Simulation summary

rigid-ion Morse (force field) gives Zr$_2$SiGeO$_8$ (space group #119) a Debye temperature (elastic) of 655.8 K. DFT-HSE06 gives the (10-10) surface of Y2PdAs2 (space group P63mc) (7.4 Å film) (remark: doubtful: it includes the strain energy of another functional's geometry) a specific surface energy of 1.60 J m⁻². DFT-r2SCAN predicts that WTi3O8 (space group Immm) has a formation energy per atom of -2.98 eV per atom. r²SCAN-L predicts that the Bi$_{\mathrm{Pt}}$ defect (site 5 of 5) in Pt$_5$Se$_9$Te (space group #1) (1 out of 10) (remark: doubtful: it includes the strain energy of another functional's geometry) has a substitution energy of 1.16 eV. DFT (LDA) gives the Co$_{\mathrm{Si}}$ defect in fluorite-type nickel disilicide (1 out of 32) an electronic DOS in a window of about ±0.4 eV centered on the Fermi energy of 0.299 states/eV per atom. DFT-HSE06 predicts that ordered In0.2Ga0.2Al0.6Sb (space group Cm) has a cell length a of 22.92 angstrom, a b-axis lattice constant of 4.408 angstrom, a cell length c of 6.234 angstrom, a ρ of 4.790 g cm⁻³, an average nearest-neighbor distance of 2.680 angstrom and a lattice parameter β (conventional cell) of 105.8 degrees. HSE03 predicts that K5LiSbAs (space group R3m) has a calculated bandgap energy of 0.86 eV. DFT-PBEsol predicts that the (010) facet of La$_3$Ga$_3$Ge (space group #44) (11.1 Å thick) has a calculated bandgap energy of 0.00 eV. DFT-HSE06 gives vacancy-ordered double perovskite potassium hexachlorotitanate (space group #225) a calculated bandgap energy of 3.52 eV. sX-LDA predicts that the Va$_{\mathrm{Mg}}$ (q = 0) defect (next to 1 Cu, 2 Ir, 5 La and 4 Mg) in Mg$_4$La$_2$IrCu (space group #38) (supercell of 24 atoms) has an electronic DOS in a window of about ±0.4 eV centered on the Fermi energy of 0.576 states/eV per atom. DFT-HSE06 predicts that the (010) facet of CsAu$_2$P (space group #63) (14.4 Å thick) has a calculated E$_g$ (direct) of 1.687 eV. DFT (LDA) predicts that the Va$_{\mathrm{Si}}$ (q = 0) defect (next to 6 Au and 3 Y) in YAuSi (space group #157) (supercell of 27 atoms) has an electronic DOS in a window of about ±0.4 eV centered on the Fermi energy of 0.316 states/eV per atom.